Simulation summary

r2SCAN meta-GGA gives the (100) face of SnGeSi4 [I-4m2, no. 119] (4.0 Å layer with hydrogen surface passivation) a theoretical minimum direct band gap of 1.764 eV. r2SCAN meta-GGA gives NiRh2S4 [Fd-3m, no. 227] an E_f of -0.60 eV per atom. HSE06 hybrid DFT predicts that Cd2Sn2P3Sb [C2, no. 5] has a theoretical maximum gap around the Fermi energy of 0.788 eV and a theoretical energy separation between the highest filled and lowest empty states of 0.788 eV. r2SCAN+SOC predicts that the neutral Mg self-interstitial (Mg_{i}) in Mg3TiTa3N8 [R-3m, no. 166] (30-site supercell) has a density of states N(E) averaged over approximately E_F ± 0.4 eV of 0.245 states/eV per atom. r2SCAN+D3(BJ) predicts that Sn3SiGe4 [Amm2] has a density of states N(E) averaged over approximately E_F ± 0.4 eV of 0.068 states/eV per atom. rMS-RPBEl predicts that YRh5SnP2 [P4/mmm, no. 123] has a density of states N(E) averaged over approximately E_F ± 0.4 eV of 0.371 states/eV per atom. HSE06+D3(BJ) gives an atomically thin sheet of Ni5AlSe2 [I4/mmm, no. 139] (1 ML) a workfunction of 5.04 eV. BEEF-vdW predicts that Ni2Co5CuAl8 [Amm2] (remark: doubtful: it includes the strain energy of another functional's geometry) has a ΔH_mix relative to NiCu3Al4 (Cmmm) and NiCo3Al4 (Cmmm) of -1.820 meV/atom.